Simulation summary

Formula; Space group; Case; Functional; Lowest zone-center optical phonon frequency (negative if imaginary) [cm⁻¹]
PbSn2ZnS4; Pmm2; -; SevenNet-0 (machine-learned potential); -144.0
monoclinic C5H12N2S; P21/c, monoclinic; at a pressure of 1 GPa; rVV10; 44.42